Q: What does optB88-vdW give for In2Ru3B2 (Cmmm, No. 65)?
A: The density of states N(E) averaged over approximately E_F ± 0.2 eV is 0.596 states/eV per atom.

Q: What does BLYP give for NiTi8 (I4/mmm, No. 139)?
A: The density of states N(E) averaged over approximately E_F ± 0.2 eV is 1.847 states/eV per atom.

Q: What does PBEsol give for Cu2Pb3O5 (Immm, No. 71)?
A: The density of states N(E) averaged over approximately E_F ± 0.2 eV is 0.261 states/eV per atom.

Q: What does r2SCAN give for CoRu5Nb2 (Pmmm, No. 47)?
A: The density of states N(E) averaged over approximately E_F ± 0.2 eV is 1.047 states/eV per atom.

Q: What does r2SCAN give for SnTe3 (Cmcm)?
A: The density of states N(E) averaged over approximately E_F ± 0.2 eV is 0.526 states/eV per atom.

Q: What does HSE06 give for Ga3PtCd3Ge2 (P-62m, No. 189) (at 3 GPa) (remark: doubtful)?
A: The density of states N(E) averaged over approximately E_F ± 0.2 eV is 0.258 states/eV per atom.

Task: estimate the BLYP result for Cu3Sr2O5 (Cmmm, No. 65) (ε_biax = +1% in the (010) plane).
Answer: density of states N(E) averaged over approximately E_F ± 0.2 eV 0.318 states/eV per atom

Task: estimate the LDA result for Pd2Li (Fd-3m, No. 227).
Answer: density of states N(E) averaged over approximately E_F ± 0.2 eV 0.442 states/eV per atom, Voigt–Reuss–Hill shear modulus 59.77 GPa, Hill-averaged Young's modulus 154.7 GPa, c11 178.7 GPa, c12 98.49 GPa and c44 78.12 GPa

Q: What does r²SCAN+rVV10 give for 1T-VTe2 (P-3m1) (+3% biaxial strain in the (0001) plane)?
A: The density of states N(E) averaged over approximately E_F ± 0.2 eV is 0.869 states/eV per atom, the ⟨v_F⟩ is 2.379 10⁵ m/s, the DOS spin polarization near E_F is 73.57 %, the maximum spin magnetic moment on a single atom is 1.686 μ_B, the E_strained − E_unstrained is 10.81 meV atom⁻¹ and the direction-averaged in-plane stress σ_ip (positive for tension) is 2.094 GPa.

Task: estimate the MS1 result for GaTaHfC (P-3m1, No. 164).
Answer: density of states N(E) averaged over approximately E_F ± 0.2 eV 0.270 states/eV per atom

Q: What does r2SCAN give for BaSnBi2 (Cmcm) (+3% biaxial strain in the (100) plane, other dimensions held)?
A: The density of states N(E) averaged over approximately E_F ± 0.2 eV is 0.458 states/eV per atom, the E_strained − E_unstrained is 13.15 meV atom⁻¹ and the direction-averaged in-plane stress σ_ip (positive for tension) is 1.965 GPa.

Task: estimate the PBEsol result for Ta3Sb4 (I4/mmm, No. 139).
Answer: density of states N(E) averaged over approximately E_F ± 0.2 eV 0.440 states/eV per atom

Task: estimate the LDA result for PtNO2F6 (Cmmm, No. 65) (at 4 GPa).
Answer: density of states N(E) averaged over approximately E_F ± 0.2 eV 0.821 states/eV per atom and maximum spin magnetic moment on a single atom 0.000 μ_B

Q: What does mBEEF give for Pb3Ir4FeLa2 (P-4m2, No. 115)?
A: The density of states N(E) averaged over approximately E_F ± 0.2 eV is 0.735 states/eV per atom, the DOS spin polarization near E_F is -31.16 % and the maximum spin magnetic moment on a single atom is 3.119 μ_B.

Task: estimate the PBEsol+U result for Bi2MnO6 (P-31m, No. 162) (constrained to the MgBi2O6 lattice).
Answer: density of states N(E) averaged over approximately E_F ± 0.2 eV 0.377 states/eV per atom, DOS spin polarization near E_F -11.12 % and maximum spin magnetic moment on a single atom 3.437 μ_B

Task: estimate the rev-vdW-DF2 result for B2 LaP.
Answer: density of states N(E) averaged over approximately E_F ± 0.2 eV 0.396 states/eV per atom and ⟨v_F⟩ 3.576 10⁵ m/s

Task: estimate the M11-L result for CaSrN4 (C2, No. 5) (at 4 GPa).
Answer: density of states N(E) averaged over approximately E_F ± 0.2 eV 0.443 states/eV per atom

Task: estimate the r²SCAN+rVV10 result for Al4CoIr2 (P4/mmm, No. 123).
Answer: density of states N(E) averaged over approximately E_F ± 0.2 eV 0.313 states/eV per atom, DOS spin polarization near E_F 37.35 % and maximum spin magnetic moment on a single atom 0.908 μ_B

Task: estimate the PBEsol result for TlKIn2O2 (Cm) (at 8 GPa).
Answer: density of states N(E) averaged over approximately E_F ± 0.2 eV 0.131 states/eV per atom

Task: estimate the HSE06 result for TiZrSe3Te (Cm, No. 8) (ε_biax = -1% in the (100) plane).
Answer: density of states N(E) averaged over approximately E_F ± 0.2 eV 0.077 states/eV per atom

Task: estimate the mBEEF result for Al6Cu2CoIr (P3m1, No. 156) ([0001]–[1-100] shear strain: +4.5%).
Answer: density of states N(E) averaged over approximately E_F ± 0.2 eV 0.253 states/eV per atom

Task: estimate the LDA result for NbCrO3 (R-3c, No. 167).
Answer: density of states N(E) averaged over approximately E_F ± 0.2 eV 0.719 states/eV per atom, DOS spin polarization near E_F 50.93 % and maximum spin magnetic moment on a single atom 3.716 μ_B

Q: What does WC give for FeRhAl2 (P4/mmm) (on the lattice of FeCoAl2)?
A: The density of states N(E) averaged over approximately E_F ± 0.2 eV is 0.683 states/eV per atom, the ⟨v_F⟩ is 3.274 10⁵ m/s, the DOS spin polarization near E_F is -21.74 % and the maximum spin magnetic moment on a single atom is 0.174 μ_B.

Q: What does LDA give for TaP (P63/mmc, No. 194)?
A: The density of states N(E) averaged over approximately E_F ± 0.2 eV is 0.435 states/eV per atom, the ⟨v_F⟩ is 5.571 10⁵ m/s, the Voigt–Reuss–Hill shear modulus is 40.33 GPa, the Hill-averaged Young's modulus is 112.0 GPa, the c11 is 238.6 GPa and the c12 is 213.8 GPa.